DFT results

r²SCAN+rVV10 run on monoclinic lithium vanadium chloride LiVCl4 (C2/m, No. 12) finished: highest magnetic moment on any atom = 1.70 μB, μ_0M = 0.00 T, E(lowest non-FM order) − E(FM) = -14 meV per magnetic atom
r2SCAN run on orthorhombic yttrium manganese sulfide Y2MnS4 (Cmc21, No. 36) finished: cutoff MFP giving half of the total lattice thermal conductivity at 300 K by the BTE with the r2SCAN meta-GGA = 18.5 nm, four-phonon scattering fraction for heat-carrying modes at 300 K from the Boltzmann transport equation with r2SCAN = 8.4 %
PBEsol run on Ag2Au3Zn3 (P4mm), (110) surface finished: surface energy = 1.04 J/m^2
r²SCAN+D4 run on monoclinic Pt5Ag7 intermetallic (Pm, No. 6) finished: shear modulus of elasticity = 51 GPa, elastic modulus = 140 GPa
HSE06 run on monoclinic Ni(BF4)F (C2/c, No. 15) finished: calculated E_g^dir = 5.81 eV
r2SCAN run on rhombohedral Sb2Te3 finished: net magnetization = 0.00 μB per atom
HSE06 with spin-orbit coupling where it matters, averaged at 300 K, over all directions run on CaCdO2 (P4/mmm) finished: average hole effective mass (HSE06) = 0.83 m0
a calculation of effective masses (r²SCAN on HSE06's structure, without spin-orbit coupling) run on GaAl2N3 (Cmc21) finished: energy separation to the next band at the valence band maximum = 0.11 eV
HSE06 run on Cd2SnGeP4 (I-4) finished: E_f = -0.16 eV per atom
Meep, on r²SCAN run on YAgGa (C2/m) finished: WGP extinction ratio at 193 nm = 14.6 dB, transmission of the wire grid at 193 nm = 28 %
Boltzmann equation in r²SCAN run on monoclinic YFeSbO6 (C2, No. 5) finished: fraction of the phonon thermal conductivity carried by interband tunneling at 300 K (r2SCAN BTE) = 3.04 %, mode-averaged phonon linewidth normalized by frequency at 300 K with the r2SCAN meta-GGA = 1.6 %
r²SCAN+rVV10 run on Y4Te7 (P-42m) finished: V/N = 29.9 A^3/atom